With PBE+D3(BJ), we obtain for a (100)-oriented CdSb₂ surface (Pna2₁) (17.0 Å thin film) an electron affinity of 3.43 eV.
With MACE-MPA-0 (machine-learned potential), we obtain for the neutral Cᵢ defect in Ti₃NbN₄ (P4/mmm) (32-site supercell, all Δμ = 0 relative to the elemental phases) a defect formation energy of 4.54 eV.